- Cl-covered Si(001)-2×1, reaction Si2H6(g) + Cl* → SiH3* + SiH3Cl(g) (exchange with a surface group; the two bonds swap partners) at a surface Si atom, 2.36 nm² cell: r²SCAN+rVV10 (remark: not checked against measurements) activation barrier (from the adsorbed state) 2.37 eV, transition-state energy (relative to the separated reactants) 2.16 eV, reverse barrier (from the adsorbed products) 2.35 eV
- SiO2(101) (α-cristobalite) with a trimethylsilyl (TMS) coverage of 2.4 nm⁻², bound through O, and an OH coverage of 2.4 nm⁻², etch step (*O)Si(CH3)3 + FNO(g) → (*O)SiF(CH3)2 + CH3(NO)(g) (FNO replacing CH3), 1.63 nm² cell: ωB97M-V//r²SCAN+rVV10 (remark: r2SCAN+rVV10 missed its lab check on barriers; a lower path may exist) activation barrier (from the adsorbed state) 1.47 eV, transition-state energy (relative to the separated reactants) 1.36 eV, overall barrier (largest rise from any state to a later one, desorption included) 1.47 eV